DFT results

When CaAl2Si2-type BaCd2As2 [P-3m1] is calculated with PBEsol, the elastic constant C33 is 85.68 GPa, the elastic constant C44 is 24.51 GPa, the Poisson's ratio (Hill average) is 0.264, the longitudinal speed of sound in a polycrystal is 3.754 km/s, the transverse speed of sound in a polycrystal is 2.125 km/s and the elastic Debye temperature is 235.7 K.